breakdown of Al(CH3)2Cl already adsorbed on molybdenum (321) into Al(CH3)Cl* and CH3* / r2SCAN+rVV10//rev-vdW-DF2 (remark: the same calculation in rev-vdW-DF2 missed its lab check; a lower path, on which other bonds change too, may exist; it probably has a faster way to split; further bonds break past the saddle) / activation barrier relative to the adsorbed reactant: 0.29 eV / transition-state energy relative to the gas-phase reactant: -2.84 eV
the reaction CF3CHO* → CF3CO* + H* on Ru(0001) / r2SCAN+rVV10//rev-vdW-DF2 (remark: the same calculation in rev-vdW-DF2 missed its lab check) / activation barrier relative to the adsorbed reactant: 0.25 eV / transition-state energy relative to the gas-phase reactant: -1.69 eV